Calculated properties

CuAu-type InGaAs2, vacancy–H complex (V(As)–H(i)), In and Ga in alternate (001) planes (the real alloy is mostly random), charge 0, atom: As with 2 Ga at 2.41 to 2.49 Å and 2 In at 2.65 to 2.66 Å, 4.0 Å from the defect / PBEsol ΔSCF on r2SCAN geometries (remark: such values missed their lab check; one k-point can split like atoms by about 0.3 eV) / As 3d core-electron binding energy shift (ΔCEBE) relative to the pristine lattice 0.19 eV
epitaxial Al0.25Ga0.75As constrained to the in-plane lattice of its GaAs(001) substrate, As atom (bonded to 1 Al at 2.45 Å and 3 Ga at 2.46 Å; 0.7 Å into the GaAs from the interface) in a stack / r2SCAN ΔSCF on HSE06 geometries (remark: atoms' shifts narrowly missed their lab check; one small model of the interface; the alloy is an ordered stand-in) / As 3d CLS vs. mean BE inside GaAs -0.05 eV